Simulation summary

amorphous SiO2 with 4.1 OH per nm², I atom (in I2Ti; bonded to Ti; one of 2 alike) of the adsorbed product of the step O-H* + O-TiI3* → (O)2TiI2* + HI (earlier: TiI4 binds at O-H and loses I as HI), coverage 0.69 per nm² | r2SCAN ΔSCF on r2SCAN+rVV10 geometries (remark: not checked against measurements; one small patch, and a learned potential made the glass; the surface is metastable, as it has a lower form; the product may have lower forms) | core-level I 3d5/2 binding-energy shift (relative to I bonded to Ti in gaseous titanium tetraiodide): -0.55 eV | initial-state part of the I 3d5/2 shift (relative to I bonded to Ti in gaseous titanium tetraiodide): -0.20 eV | final-state (screening) part of the I 3d5/2 shift (relative to I bonded to Ti in gaseous titanium tetraiodide): -0.35 eV